Relaxed structures from a DFT study of W on Ti's site at the top of the slip by 1/3[-12-10] on (10-10) in Ti (P63/mmc)

They can include metastable forms and reference structures, such as a clean host or a free molecule. Learned potentials proposed many of the starting structures, and made any amorphous part.

A guest at one site (Ti143W, net moment 0.1 μB), relaxed in r2SCAN with the slip held:
144
Lattice="5.8718 -9.2776 0 5.8718 9.2776 0 0.4404 0 23.0666" pbc="T T T"
W 2.939 3.479 0.633
Ti 5.925 -5.799 0.776
Ti 2.935 -1.179 0.791
Ti 5.871 -1.16 0.778
Ti 8.807 -1.14 0.791
Ti 5.818 3.479 0.777
Ti 8.807 3.479 0.77
Ti 5.871 8.118 0.778
Ti 4.421 -3.496 1.647
Ti 7.386 -3.468 1.649
Ti 1.514 1.149 1.649
Ti 4.357 1.148 1.65
Ti 7.323 1.176 1.647
Ti 10.293 1.177 1.647
Ti 4.357 5.81 1.65
Ti 7.323 5.782 1.647
Ti 4.413 -5.799 3.316
Ti 7.392 -5.799 3.281
Ti 1.464 -1.166 3.324
Ti 4.408 -1.167 3.324
Ti 7.336 -1.153 3.324
Ti 10.279 -1.153 3.324
Ti 4.352 3.479 3.282
Ti 7.331 3.479 3.316
Ti 5.881 -8.106 4.2
Ti 2.936 -3.484 4.196
Ti 5.881 -3.491 4.2
Ti 5.862 1.17 4.199
Ti 8.808 1.165 4.196
Ti 5.862 5.788 4.199
Ti 8.808 -3.459 4.257
Ti 2.936 1.139 4.257
Ti 5.892 -5.799 5.837
Ti 5.872 -1.16 5.838
Ti 2.935 3.479 5.837
Ti 5.851 3.479 5.833
Ti 8.808 3.479 5.836
Ti 5.872 8.118 5.838
Ti 2.936 -1.175 5.859
Ti 8.808 -1.145 5.859
Ti 4.409 -3.487 6.769
Ti 7.34 -3.476 6.791
Ti 1.469 1.156 6.791
Ti 4.403 1.156 6.791
Ti 7.335 1.167 6.767
Ti 10.281 1.168 6.769
Ti 4.403 5.803 6.791
Ti 7.335 5.791 6.767
Ti 4.406 -5.799 8.344
Ti 7.342 -5.799 8.343
Ti 1.464 -1.166 8.345
Ti 4.408 -1.168 8.347
Ti 7.336 -1.153 8.345
Ti 10.28 -1.151 8.347
Ti 4.402 3.479 8.342
Ti 7.336 3.479 8.337
Ti 5.871 -8.116 9.393
Ti 2.932 -3.484 9.377
Ti 5.871 -3.481 9.393
Ti 8.81 -3.475 9.392
Ti 2.938 1.156 9.392
Ti 5.874 1.162 9.391
Ti 8.804 1.165 9.377
Ti 5.874 5.796 9.391
Ti 4.848 -5.799 11.016
Ti 7.781 -5.799 11.013
Ti 1.908 -1.164 11.01
Ti 4.845 -1.16 11.013
Ti 7.78 -1.155 11.01
Ti 10.717 -1.159 11.013
Ti 4.842 3.479 11.011
Ti 7.778 3.479 11.004
Ti 3.377 -3.481 12.048
Ti 9.249 1.161 12.048
Ti 6.314 -8.118 12.056
Ti 6.314 -3.479 12.056
Ti 9.247 -3.477 12.054
Ti 3.375 1.158 12.054
Ti 6.31 1.161 12.055
Ti 6.31 5.797 12.055
Ti 6.313 -5.799 13.624
Ti 3.376 -1.163 13.62
Ti 6.312 -1.159 13.622
Ti 9.248 -1.157 13.62
Ti 3.376 3.479 13.62
Ti 6.312 3.479 13.623
Ti 9.247 3.479 13.62
Ti 6.312 8.118 13.622
Ti 4.844 -3.48 14.551
Ti 7.781 -3.478 14.552
Ti 1.909 1.159 14.552
Ti 4.843 1.159 14.551
Ti 7.78 1.16 14.55
Ti 10.716 1.161 14.551
Ti 4.843 5.799 14.551
Ti 7.78 5.798 14.55
Ti 4.843 -5.799 16.192
Ti 7.781 -5.799 16.187
Ti 1.908 -1.16 16.189
Ti 4.845 -1.16 16.189
Ti 7.78 -1.159 16.189
Ti 10.716 -1.159 16.189
Ti 4.844 3.479 16.187
Ti 7.782 3.479 16.192
Ti 6.312 -8.116 17.078
Ti 3.376 -3.479 17.078
Ti 6.312 -3.481 17.078
Ti 9.248 -3.477 17.08
Ti 3.376 1.158 17.08
Ti 6.312 1.161 17.077
Ti 9.248 1.16 17.078
Ti 6.312 5.797 17.077
Ti 6.312 -1.16 18.747
Ti 3.377 3.479 18.747
Ti 6.312 8.118 18.747
Ti 6.318 -5.799 18.755
Ti 3.376 -1.165 18.753
Ti 9.248 -1.154 18.753
Ti 6.306 3.479 18.754
Ti 9.248 3.479 18.755
Ti 4.85 -3.483 19.624
Ti 7.786 -3.476 19.618
Ti 1.914 1.157 19.618
Ti 4.839 1.157 19.618
Ti 7.774 1.163 19.624
Ti 10.721 1.163 19.624
Ti 4.839 5.802 19.618
Ti 7.774 5.795 19.624
Ti 4.848 -5.799 21.316
Ti 7.793 -5.799 21.295
Ti 1.902 -1.161 21.299
Ti 4.851 -1.161 21.298
Ti 7.773 -1.158 21.299
Ti 10.723 -1.158 21.298
Ti 4.832 3.479 21.294
Ti 7.776 3.479 21.315
Ti 6.307 -8.117 22.163
Ti 3.376 -3.478 22.153
Ti 6.307 -3.48 22.163
Ti 9.248 -3.473 22.185
Ti 3.376 1.154 22.185
Ti 6.317 1.161 22.163
Ti 9.248 1.159 22.153
Ti 6.317 5.797 22.163

A guest at one site (Ti143W), relaxed in r2SCAN with the slip held:
144
Lattice="5.8718 -9.2776 0 5.8718 9.2776 0 0.4404 0 23.0666" pbc="T T T"
Ti 5.872 -5.794 0.757
Ti 2.936 -1.163 0.761
Ti 5.867 -1.153 0.777
Ti 8.813 -1.153 0.779
Ti 2.936 3.482 0.761
Ti 5.867 3.472 0.777
Ti 8.813 3.473 0.779
Ti 5.872 8.114 0.757
Ti 4.405 -3.478 1.648
Ti 7.339 -3.462 1.624
Ti 1.465 1.16 1.639
Ti 4.389 1.16 1.649
Ti 4.405 5.798 1.648
Ti 7.339 5.782 1.624
Ti 7.339 1.16 1.65
Ti 10.294 1.16 1.65
Ti 4.415 -5.809 3.323
Ti 7.337 -5.777 3.263
Ti 1.465 -1.181 3.263
Ti 7.338 -1.151 3.326
Ti 4.397 -1.148 3.326
Ti 10.286 -1.15 3.323
Ti 4.397 3.467 3.326
Ti 7.338 3.471 3.326
Ti 5.925 -8.118 4.236
Ti 2.934 -3.487 4.19
Ti 5.873 -3.47 4.198
Ti 8.806 -3.471 4.19
Ti 2.881 1.16 4.217
Ti 5.864 1.16 4.211
Ti 8.819 1.16 4.204
Ti 5.873 5.789 4.198
Ti 5.925 -5.788 5.833
Ti 2.878 -1.161 5.822
Ti 8.824 -1.144 5.842
Ti 2.878 3.481 5.822
Ti 8.824 3.463 5.842
Ti 5.925 8.108 5.833
Ti 5.86 -1.142 5.856
Ti 5.86 3.462 5.856
Ti 4.392 -3.478 6.742
Ti 4.392 5.798 6.742
Ti 7.351 -3.46 6.763
Ti 4.33 1.16 6.756
Ti 7.356 1.16 6.784
Ti 10.324 1.16 6.77
Ti 7.351 5.779 6.763
W 1.476 1.16 6.969
Ti 4.418 -5.803 8.301
Ti 4.37 -1.158 8.296
Ti 10.29 -1.155 8.301
Ti 4.37 3.477 8.296
Ti 7.348 -5.782 8.355
Ti 1.477 -1.176 8.355
Ti 7.351 -1.155 8.392
Ti 7.351 3.474 8.392
Ti 5.845 -3.46 9.317
Ti 5.826 1.16 9.286
Ti 5.845 5.779 9.317
Ti 5.888 -8.118 9.364
Ti 2.956 -3.5 9.437
Ti 8.828 -3.458 9.437
Ti 8.838 1.16 9.423
Ti 2.949 1.16 9.454
Ti 4.825 -5.786 10.945
Ti 4.821 -1.155 10.935
Ti 10.697 -1.172 10.945
Ti 4.821 3.474 10.935
Ti 7.793 -5.791 11.067
Ti 1.921 -1.167 11.067
Ti 7.81 -1.157 11.074
Ti 7.81 3.476 11.074
Ti 6.29 -8.118 12.034
Ti 6.3 -3.472 12.004
Ti 6.3 1.16 11.986
Ti 6.3 5.791 12.004
Ti 3.392 -3.478 12.082
Ti 9.263 -3.481 12.082
Ti 3.38 1.16 12.082
Ti 9.272 1.16 12.077
Ti 6.299 -5.791 13.604
Ti 3.387 -1.16 13.631
Ti 6.298 -1.154 13.599
Ti 9.265 -1.158 13.635
Ti 3.387 3.479 13.631
Ti 6.298 3.474 13.599
Ti 9.265 3.477 13.635
Ti 6.299 8.11 13.604
Ti 7.777 -3.476 14.531
Ti 1.902 1.16 14.536
Ti 4.848 1.16 14.545
Ti 7.775 1.16 14.527
Ti 7.777 5.795 14.531
Ti 4.848 -3.477 14.552
Ti 10.722 1.16 14.56
Ti 4.848 5.796 14.552
Ti 4.849 -5.796 16.192
Ti 7.775 -5.797 16.174
Ti 1.903 -1.162 16.174
Ti 4.849 -1.157 16.188
Ti 7.776 -1.158 16.175
Ti 10.721 -1.162 16.192
Ti 4.849 3.477 16.188
Ti 7.776 3.477 16.175
Ti 6.316 -8.118 17.076
Ti 3.373 -3.48 17.064
Ti 6.315 -3.477 17.073
Ti 9.245 -3.479 17.064
Ti 3.372 1.16 17.063
Ti 6.316 1.16 17.073
Ti 9.245 1.16 17.065
Ti 6.315 5.796 17.073
Ti 6.315 -5.797 18.744
Ti 3.375 -1.16 18.739
Ti 6.314 -1.159 18.745
Ti 9.245 -1.159 18.742
Ti 3.375 3.479 18.739
Ti 6.314 3.478 18.745
Ti 9.245 3.478 18.742
Ti 6.315 8.116 18.744
Ti 4.843 -3.479 19.609
Ti 7.781 -3.476 19.612
Ti 1.909 1.16 19.614
Ti 4.844 1.16 19.608
Ti 7.78 1.16 19.617
Ti 10.716 1.16 19.609
Ti 4.843 5.799 19.609
Ti 7.781 5.796 19.612
Ti 4.845 -5.8 21.29
Ti 7.781 -5.795 21.292
Ti 1.909 -1.163 21.292
Ti 4.842 -1.158 21.29
Ti 7.781 -1.158 21.3
Ti 10.717 -1.158 21.29
Ti 4.842 3.477 21.29
Ti 7.781 3.478 21.3
Ti 6.313 -8.118 22.154
Ti 3.381 -3.485 22.155
Ti 6.308 -3.473 22.152
Ti 9.252 -3.474 22.155
Ti 3.376 1.16 22.156
Ti 6.31 1.16 22.158
Ti 9.25 1.16 22.16
Ti 6.308 5.792 22.152

A guest at one site (Ti143W, net moment 1.5 μB), relaxed in r2SCAN with the slip held:
144
Lattice="5.8718 -9.2776 0 5.8718 9.2776 0 0.4404 0 23.0666" pbc="T T T"
Ti 5.872 -5.799 0.783
Ti 2.936 -1.158 0.775
Ti 5.874 -1.161 0.781
Ti 8.808 -1.162 0.775
Ti 2.935 3.479 0.783
Ti 5.87 3.479 0.786
Ti 8.806 3.479 0.778
Ti 5.874 8.119 0.781
Ti 4.401 -3.475 1.645
Ti 7.34 1.159 1.649
Ti 10.273 1.155 1.645
Ti 7.34 5.799 1.649
Ti 7.344 -3.483 1.654
Ti 1.472 1.164 1.654
Ti 4.402 1.163 1.651
Ti 4.402 5.795 1.651
Ti 4.397 -5.799 3.31
Ti 7.337 -5.799 3.344
Ti 1.479 -1.158 3.323
Ti 7.351 -1.161 3.323
Ti 10.278 -1.172 3.321
Ti 4.406 -1.147 3.321
Ti 4.39 3.479 3.338
Ti 7.338 3.479 3.327
Ti 5.863 -8.122 4.192
Ti 2.946 -3.472 4.212
Ti 5.863 -3.475 4.192
Ti 8.801 -3.492 4.228
Ti 2.929 1.173 4.228
Ti 5.877 1.166 4.207
Ti 8.818 1.153 4.212
Ti 5.877 5.792 4.207
Ti 5.859 -5.799 5.824
Ti 5.889 -1.172 5.833
Ti 8.781 3.479 5.841
Ti 5.889 8.13 5.833
Ti 2.955 -1.16 5.859
Ti 8.826 -1.159 5.859
Ti 2.937 3.479 5.936
Ti 5.838 3.479 5.873
Ti 4.402 -3.497 6.792
Ti 7.321 -3.498 6.794
Ti 4.436 1.131 6.775
Ti 1.449 1.179 6.794
Ti 7.328 1.159 6.758
Ti 10.274 1.178 6.792
Ti 4.436 5.827 6.775
Ti 7.328 5.799 6.758
W 7.021 -5.799 8.284
Ti 1.549 -1.165 8.31
Ti 7.42 -1.154 8.31
Ti 7.34 3.479 8.325
Ti 4.383 -5.799 8.378
Ti 4.524 -1.173 8.361
Ti 10.396 -1.146 8.361
Ti 4.343 3.479 8.384
Ti 8.788 -3.477 9.272
Ti 2.916 1.158 9.272
Ti 5.91 -8.058 9.439
Ti 2.92 -3.473 9.354
Ti 5.91 -3.539 9.439
Ti 5.87 1.183 9.422
Ti 8.792 1.153 9.354
Ti 5.87 5.776 9.422
Ti 7.788 -5.799 10.863
Ti 4.87 -5.799 11.039
Ti 1.874 -1.155 10.96
Ti 7.746 -1.164 10.96
Ti 10.708 -1.18 11.037
Ti 4.836 -1.14 11.037
Ti 7.778 3.479 10.975
Ti 4.897 3.479 11.09
Ti 3.372 -3.482 12.032
Ti 9.232 -3.5 11.981
Ti 3.36 1.18 11.981
Ti 9.243 1.162 12.032
Ti 6.312 -8.118 12.084
Ti 6.312 -3.479 12.084
Ti 6.333 1.157 12.079
Ti 6.333 5.801 12.079
Ti 6.324 -5.799 13.625
Ti 6.315 -1.157 13.625
Ti 9.238 -1.171 13.583
Ti 3.366 -1.148 13.583
Ti 3.357 3.479 13.6
Ti 6.336 3.479 13.647
Ti 9.247 3.479 13.613
Ti 6.315 8.115 13.625
Ti 4.839 -3.479 14.547
Ti 7.784 -3.48 14.543
Ti 1.913 1.161 14.543
Ti 4.837 1.168 14.528
Ti 10.711 1.159 14.547
Ti 4.837 5.791 14.528
Ti 7.789 1.156 14.559
Ti 7.788 5.802 14.559
Ti 4.844 -5.799 16.186
Ti 7.782 -5.799 16.185
Ti 1.914 -1.156 16.185
Ti 4.836 -1.154 16.172
Ti 7.786 -1.163 16.185
Ti 10.708 -1.165 16.172
Ti 4.839 3.479 16.182
Ti 7.789 3.479 16.196
Ti 6.31 -8.121 17.071
Ti 3.379 -3.478 17.083
Ti 6.31 -3.476 17.071
Ti 9.25 -3.482 17.076
Ti 3.378 1.162 17.076
Ti 6.31 1.16 17.066
Ti 9.251 1.159 17.083
Ti 6.31 5.799 17.066
Ti 6.313 -5.799 18.745
Ti 3.378 -1.158 18.747
Ti 6.31 -1.158 18.744
Ti 9.25 -1.161 18.747
Ti 6.31 3.479 18.746
Ti 6.31 8.117 18.744
Ti 3.376 3.479 18.751
Ti 9.25 3.479 18.754
Ti 4.846 -3.479 19.621
Ti 7.779 -3.478 19.617
Ti 1.908 1.159 19.617
Ti 4.844 1.16 19.619
Ti 7.779 1.16 19.617
Ti 10.718 1.159 19.621
Ti 4.844 5.798 19.619
Ti 7.779 5.798 19.617
Ti 4.846 -5.799 21.304
Ti 7.778 -5.799 21.301
Ti 1.908 -1.16 21.298
Ti 4.845 -1.159 21.301
Ti 7.78 -1.159 21.298
Ti 10.717 -1.161 21.301
Ti 4.845 3.479 21.303
Ti 7.778 3.479 21.302
Ti 6.314 -8.119 22.166
Ti 3.376 -3.478 22.161
Ti 6.314 -3.478 22.166
Ti 9.247 -3.482 22.163
Ti 3.375 1.162 22.163
Ti 6.312 1.16 22.166
Ti 9.248 1.159 22.161
Ti 6.312 5.798 22.166

A guest at one site (Ti143W, net moment 0.4 μB), relaxed in r2SCAN with the slip held:
144
Lattice="5.8718 -9.2776 0 5.8718 9.2776 0 0.4404 0 23.0666" pbc="T T T"
Ti 5.872 -5.799 0.772
Ti 2.936 -1.16 0.773
Ti 5.872 -1.158 0.774
Ti 8.808 -1.16 0.777
Ti 2.936 3.48 0.773
Ti 5.872 3.478 0.774
Ti 8.808 3.479 0.777
Ti 5.872 8.118 0.772
Ti 4.407 -3.479 1.646
Ti 7.338 -3.473 1.645
Ti 1.468 1.16 1.643
Ti 4.404 1.16 1.645
Ti 10.274 1.16 1.645
Ti 4.407 5.799 1.646
Ti 7.338 5.792 1.645
Ti 7.339 1.16 1.653
Ti 4.407 -5.802 3.316
Ti 7.34 -5.793 3.308
Ti 1.468 -1.166 3.308
Ti 4.404 -1.157 3.315
Ti 7.336 -1.155 3.328
Ti 10.279 -1.156 3.316
Ti 4.404 3.477 3.315
Ti 7.336 3.474 3.328
Ti 5.88 -8.118 4.204
Ti 2.941 -3.492 4.2
Ti 5.87 -3.472 4.216
Ti 8.813 -3.466 4.2
Ti 2.927 1.16 4.201
Ti 5.862 1.16 4.222
Ti 8.81 1.16 4.222
Ti 5.87 5.792 4.216
Ti 5.871 -5.802 5.837
Ti 2.931 -1.176 5.806
Ti 2.931 3.496 5.806
Ti 5.871 8.121 5.837
Ti 5.872 -1.154 5.869
Ti 8.814 -1.159 5.861
Ti 5.872 3.473 5.869
Ti 8.814 3.478 5.861
Ti 4.412 -3.455 6.795
Ti 7.342 -3.474 6.773
Ti 1.494 1.16 6.794
Ti 4.366 1.16 6.787
Ti 7.327 1.16 6.788
Ti 10.279 1.16 6.786
Ti 4.412 5.774 6.795
Ti 7.342 5.793 6.773
Ti 4.433 -5.796 8.33
Ti 7.377 -5.797 8.305
Ti 1.506 -1.161 8.305
Ti 10.305 -1.162 8.33
Ti 7.333 -1.144 8.349
Ti 7.333 3.464 8.349
Ti 4.344 -1.125 8.401
Ti 4.344 3.445 8.401
Ti 5.88 -8.118 9.396
Ti 2.954 -3.498 9.365
Ti 5.905 -3.464 9.399
Ti 8.826 -3.46 9.365
W 2.855 1.16 9.392
Ti 5.814 1.16 9.438
Ti 8.837 1.16 9.393
Ti 5.905 5.783 9.399
Ti 7.781 -5.891 10.912
Ti 1.909 -1.068 10.912
Ti 4.813 -5.798 10.987
Ti 7.766 -1.188 11.005
Ti 10.685 -1.16 10.987
Ti 7.766 3.507 11.005
Ti 4.889 -1.155 11.064
Ti 4.889 3.474 11.064
Ti 3.424 1.16 11.946
Ti 6.311 -8.118 12.043
Ti 3.34 -3.455 12.044
Ti 9.212 -3.503 12.044
Ti 6.299 -3.501 12.063
Ti 6.364 1.16 12.077
Ti 9.248 1.16 12.061
Ti 6.299 5.82 12.063
Ti 6.315 -5.799 13.606
Ti 6.323 -1.163 13.628
Ti 9.248 -1.166 13.605
Ti 3.363 -1.147 13.611
Ti 3.363 3.466 13.611
Ti 6.323 3.483 13.628
Ti 9.248 3.486 13.605
Ti 6.315 8.119 13.606
Ti 4.834 -3.473 14.537
Ti 1.91 1.16 14.528
Ti 4.858 1.16 14.537
Ti 10.72 1.16 14.544
Ti 4.834 5.793 14.537
Ti 7.776 -3.481 14.55
Ti 7.791 1.16 14.568
Ti 7.776 5.8 14.55
Ti 4.841 -5.796 16.176
Ti 7.779 -5.806 16.179
Ti 1.907 -1.153 16.179
Ti 4.844 -1.158 16.18
Ti 7.784 -1.165 16.191
Ti 10.713 -1.162 16.176
Ti 4.844 3.478 16.18
Ti 7.784 3.484 16.191
Ti 6.313 -8.118 17.071
Ti 3.375 -3.476 17.075
Ti 6.308 -3.481 17.07
Ti 9.246 -3.482 17.075
Ti 3.381 1.16 17.064
Ti 6.314 1.16 17.072
Ti 9.252 1.16 17.08
Ti 6.308 5.8 17.07
Ti 6.311 -5.798 18.743
Ti 3.375 -1.157 18.743
Ti 6.312 -1.16 18.745
Ti 9.251 -1.161 18.747
Ti 3.375 3.476 18.743
Ti 6.312 3.479 18.745
Ti 9.251 3.481 18.747
Ti 6.311 8.117 18.743
Ti 4.844 -3.477 19.616
Ti 7.78 -3.479 19.614
Ti 1.908 1.16 19.611
Ti 4.844 1.16 19.614
Ti 7.781 1.16 19.617
Ti 10.717 1.16 19.617
Ti 4.844 5.797 19.616
Ti 7.78 5.798 19.614
Ti 4.844 -5.798 21.297
Ti 7.78 -5.799 21.294
Ti 1.908 -1.159 21.294
Ti 4.844 -1.159 21.297
Ti 7.78 -1.161 21.298
Ti 10.716 -1.16 21.297
Ti 4.844 3.478 21.297
Ti 7.78 3.48 21.298
Ti 6.312 -8.118 22.158
Ti 3.377 -3.48 22.16
Ti 6.312 -3.478 22.16
Ti 9.248 -3.478 22.16
Ti 3.376 1.16 22.159
Ti 6.313 1.16 22.16
Ti 9.247 1.16 22.162
Ti 6.312 5.798 22.16

A guest at one site (Ti143W), relaxed in r2SCAN with the slip held:
144
Lattice="5.8718 -9.2776 0 5.8718 9.2776 0 0.4404 0 23.0666" pbc="T T T"
Ti 5.924 -5.799 0.742
Ti 2.884 3.479 0.744
Ti 2.94 -1.166 0.782
Ti 5.867 -1.154 0.781
Ti 8.812 -1.154 0.782
Ti 5.863 3.479 0.772
Ti 8.817 3.479 0.772
Ti 5.867 8.112 0.781
Ti 4.413 -3.492 1.638
Ti 4.396 1.172 1.639
Ti 7.34 1.165 1.635
Ti 10.284 1.172 1.638
Ti 4.396 5.787 1.639
Ti 7.34 5.793 1.635
Ti 7.339 -3.458 1.692
Ti 1.467 1.138 1.692
Ti 4.422 -5.799 3.311
Ti 7.339 -5.799 3.311
Ti 1.468 -1.175 3.332
Ti 4.404 -1.16 3.311
Ti 10.276 -1.159 3.311
Ti 7.339 -1.145 3.332
Ti 4.386 3.479 3.311
Ti 7.34 3.479 3.308
Ti 5.874 -8.121 4.221
Ti 2.941 -3.485 4.202
Ti 5.874 -3.476 4.221
Ti 8.806 -3.476 4.219
Ti 2.934 1.156 4.219
Ti 5.867 1.166 4.203
Ti 8.812 1.166 4.202
Ti 5.867 5.792 4.203
Ti 5.875 -5.799 5.847
Ti 2.94 -1.165 5.847
Ti 5.869 -1.154 5.848
Ti 8.811 -1.154 5.847
Ti 2.932 3.479 5.845
Ti 5.87 3.479 5.842
Ti 8.81 3.479 5.841
Ti 5.869 8.112 5.848
Ti 4.404 -3.481 6.779
Ti 7.341 -3.475 6.784
Ti 1.469 1.156 6.784
Ti 4.402 1.161 6.778
Ti 7.341 1.162 6.773
Ti 10.276 1.162 6.779
Ti 4.402 5.797 6.778
Ti 7.341 5.796 6.773
Ti 4.403 -5.799 8.344
Ti 7.341 -5.799 8.348
Ti 1.469 -1.164 8.349
Ti 4.403 -1.16 8.343
Ti 7.341 -1.156 8.349
Ti 10.275 -1.159 8.343
Ti 4.402 3.479 8.342
Ti 7.34 3.479 8.345
Ti 5.871 -8.118 9.385
Ti 2.936 -3.48 9.391
Ti 5.871 -3.479 9.385
Ti 8.81 -3.479 9.394
Ti 2.938 1.159 9.394
Ti 5.87 1.161 9.382
Ti 8.808 1.161 9.391
Ti 5.87 5.798 9.382
Ti 4.844 -5.799 11.01
Ti 7.781 -5.799 11.016
Ti 1.91 -1.162 11.016
Ti 4.843 -1.159 11.007
Ti 7.782 -1.157 11.016
Ti 10.714 -1.16 11.007
Ti 4.842 3.479 11.007
Ti 7.782 3.479 11.015
Ti 6.311 1.161 12.05
Ti 6.311 5.798 12.05
Ti 6.313 -8.119 12.05
Ti 3.378 -3.48 12.056
Ti 6.313 -3.478 12.05
Ti 9.248 -3.478 12.056
Ti 3.376 1.159 12.056
Ti 9.25 1.161 12.056
Ti 6.312 -5.799 13.618
Ti 3.378 -1.16 13.622
Ti 6.311 -1.16 13.62
Ti 9.249 -1.159 13.622
Ti 3.377 3.479 13.62
Ti 6.312 3.479 13.623
Ti 9.248 3.479 13.627
Ti 6.311 8.118 13.62
Ti 4.845 -3.481 14.552
Ti 7.78 -3.477 14.553
Ti 1.908 1.158 14.553
Ti 4.844 1.161 14.552
Ti 7.779 1.16 14.55
Ti 10.717 1.161 14.552
Ti 4.844 5.797 14.552
Ti 7.779 5.798 14.55
Ti 4.852 -5.799 16.194
Ti 7.78 -5.799 16.186
Ti 1.908 -1.165 16.19
Ti 4.845 -1.16 16.186
Ti 7.78 -1.154 16.19
Ti 10.717 -1.159 16.186
Ti 4.838 3.479 16.193
Ti 7.78 3.479 16.193
Ti 6.318 -8.121 17.077
Ti 3.381 -3.483 17.08
Ti 6.318 -3.476 17.077
Ti 9.243 -3.475 17.076
Ti 3.371 1.156 17.076
Ti 6.307 1.164 17.082
Ti 9.253 1.164 17.08
Ti 6.307 5.795 17.082
Ti 6.325 -5.799 18.745
Ti 3.383 -1.162 18.747
Ti 6.305 -1.157 18.747
Ti 9.255 -1.157 18.747
Ti 3.363 3.479 18.742
Ti 6.305 8.115 18.747
Ti 6.308 3.479 18.764
Ti 9.252 3.479 18.764
Ti 4.839 -3.48 19.619
Ti 7.781 -3.473 19.64
Ti 1.909 1.154 19.64
Ti 4.848 1.162 19.62
Ti 7.78 1.158 19.61
Ti 10.711 1.161 19.619
Ti 4.848 5.796 19.62
Ti 7.78 5.8 19.61
W 7.784 -5.799 21.152
Ti 4.896 -5.799 21.299
Ti 1.908 -1.179 21.315
Ti 4.844 -1.16 21.301
Ti 10.716 -1.16 21.301
Ti 7.78 -1.141 21.315
Ti 4.792 3.479 21.301
Ti 7.78 3.479 21.293
Ti 6.358 -8.126 22.164
Ti 3.393 -3.495 22.162
Ti 6.358 -3.471 22.164
Ti 9.202 -3.47 22.166
Ti 3.33 1.151 22.166
Ti 6.296 1.175 22.162
Ti 9.265 1.175 22.162
Ti 6.296 5.783 22.162
